Computed values

GaPSSe3 (space group P1); PET-OMAD-S (machine-learned potential); shear modulus (Hill average) 13.13 GPa; Young's modulus (Hill average) 32.24 GPa; Poisson's ratio (Hill average) 0.228; longitudinal speed of sound in a polycrystal 2.982 km/s; transverse speed of sound in a polycrystal 1.770 km/s; elastic Debye temperature 201.1 K
CsPdO6I (space group P312); GGA-PBEsol; shear modulus (Hill average) 23.08 GPa; Young's modulus (Hill average) 60.48 GPa; elastic constant C11 140.0 GPa; elastic constant C12 66.75 GPa; elastic constant C13 19.42 GPa
LaCuOS (space group P4/nmm); r²SCAN; shear modulus (Hill average) 44.18 GPa; Young's modulus (Hill average) 114.0 GPa; elastic constant C11 183.6 GPa; elastic constant C12 50.40 GPa; elastic constant C13 61.53 GPa
HfVAl6 (space group P4/mmm); PET-MAD-S 1.6 (machine-learned potential); shear modulus (Hill average) 100.9 GPa; Young's modulus (Hill average) 235.5 GPa; elastic constant C11 233.0 GPa; elastic constant C12 86.16 GPa; elastic constant C13 44.38 GPa; elastic constant C33 246.8 GPa
ordered Sn0.5Ge0.5S0.5Te0.5 (space group R3m); GGA-PBEsol; shear modulus (Hill average) 29.19 GPa; Young's modulus (Hill average) 72.11 GPa; elastic constant C11 97.96 GPa; elastic constant C12 26.18 GPa; elastic constant C13 30.09 GPa
Y3ZrO (space group Pm-3m); SevenNet-l3i5 (machine-learned potential); shear modulus (Hill average) 27.73 GPa; Young's modulus (Hill average) 75.24 GPa; elastic constant C11 117.5 GPa; elastic constant C12 72.69 GPa; elastic constant C44 31.97 GPa; Poisson's ratio (Hill average) 0.357
LiLaRhSb (space group F-43m); PET-OMAD-S (machine-learned potential); shear modulus (Hill average) 27.28 GPa; Young's modulus (Hill average) 74.19 GPa; elastic constant C11 127.7 GPa; elastic constant C12 68.21 GPa; elastic constant C44 25.76 GPa; Poisson's ratio (Hill average) 0.359
InGa3P3Sb (space group P3m1); GGA-PBEsol; shear modulus (Hill average) 36.43 GPa; Young's modulus (Hill average) 92.62 GPa; elastic constant C11 116.6 GPa; elastic constant C12 47.04 GPa; elastic constant C13 33.06 GPa; elastic constant C33 149.0 GPa
K6O2Se (space group P-31m); SevenNet-l3i5 (machine-learned potential); shear modulus (Hill average) 10.21 GPa; Young's modulus (Hill average) 26.84 GPa; elastic constant C11 42.32 GPa; elastic constant C12 21.39 GPa; elastic constant C13 15.86 GPa; elastic constant C33 31.00 GPa
Mo7Rh (space group P4/mmm); MACE-MPA-0 (machine-learned potential); shear modulus (Hill average) 76.56 GPa; Young's modulus (Hill average) 209.7 GPa; elastic constant C11 362.5 GPa; elastic constant C12 220.5 GPa; elastic constant C13 219.2 GPa; elastic constant C33 359.6 GPa
YIn2AlN4 (space group Cmmm); GGA-PBEsol; shear modulus (Hill average) 102.7 GPa; Young's modulus (Hill average) 260.8 GPa; Poisson's ratio (Hill average) 0.270; longitudinal speed of sound in a polycrystal 6.812 km/s; transverse speed of sound in a polycrystal 3.826 km/s
ordered PbGe3.5Si1.5 (space group P3m1); PET-OMat-S (machine-learned potential); shear modulus (Hill average) 28.84 GPa; Young's modulus (Hill average) 72.74 GPa; elastic constant C11 89.74 GPa; elastic constant C12 31.09 GPa; elastic constant C13 27.72 GPa; elastic constant C33 104.7 GPa